Calculated properties

compound, symmetry, functional, result
BaAgCr2O8, "P-1, #2", r2SCAN shifted to the HSE06 gap, "refractive index in the long-wavelength limit 2.26; electronic dielectric constant 5.10; index of refraction n for 589 nm light 2.07; optical birefringence (λ → ∞) 0.262; birefringence at a wavelength of 589 nm 0.974; E_onset (direct absorption, α = 1/μm) 1.90 eV"
InMoO4, "Cmmm, #65", r2SCAN+U, Mo–O nearest-neighbor distance 1.89 Å; In–O nearest-neighbor distance 2.15 Å
MnPd7As2, "I4/mmm, #139", DFT (r2SCAN), As 4p electron count per atom (filled states) 3.5; occupied As 4p band center relative to the Fermi level -5.02 eV
Pt2Ag5, "C2/m, #12", DFT (r2SCAN), average interband ε₂ between 800 and 2500 nm 35